- interstitial H near the interface of amorphous HfO2 on amorphous Al2O3, 2.7 Å into the amorphous HfO2 from interface 1, bonded to 1 O at charge +1, bonded to 2 Hf at charge -1: HISS (remark: one site in one model; a metastable level in HSE06; the H stays a proton, with its electrons on the stack's own atoms; the same calculation in HSE06 missed its lab check) thermodynamic charge-state transition energy (0/-1) measured from the valence band top of amorphous HfO₂ 2.71 eV
- oxygen vacancy with incorporated hydrogen near the interface between amorphous HfO₂ and the amorphous SiO₂ beneath it, d_int = 2.7 Å (in a-HfO₂, from interface #1): HISS (remark: one site in one model; the glass itself may hold the carrier; includes a wider rearrangement of the stack; the same calculation in HSE06 missed its lab check) thermodynamic charge-state transition energy (+1/-1) measured from the valence band top of amorphous HfO₂ 5.43 eV